Simulation summary

formula; system; theory; remark; result
amorphous ternary oxide containing indium and zinc in a mole ratio of 2 to 1; "Zn atom (bonded to 4 O; 3.09 Å from the defect) at an O vacancy (charge 0; the missing O was bonded to 3 In; nearest metals In at 1.9 Å, In at 2.0 Å, In at 2.5 Å, Zn at 3.0 Å and Zn at 3.1 Å)"; r2SCAN meta-GGA; "not checked against measurements; a learned potential made the glass; with the core hole its sign may differ"; "Zn 1s XPS binding energy shift (initial-state approximation) referenced to the mean of all Zn sites in the defect-free film 0.19 eV; Zn 1s binding energy shift without final-state effects, relative to the same atom in the absence of the defect 0.09 eV"
amorphous Al2O3 with 7.2 OH groups/nm²; "C atom (in a molecule with no bond to the surface; bonded to 3 H and Pt; one of 3 alike) of intact adsorbed Pt(MeCp)Me3, adsorbate coverage of 0.90 per nm²"; HSE06 ΔSCF on r2SCAN+rVV10 geometries; "its lab check passed, but had no case like this; one small patch, and a learned potential made the glass; the surface is metastable, as it has a lower form"; C 1s binding energy (referenced to the vacuum level of the adsorbate-free surface, calibrated to one measured line) 288.75 eV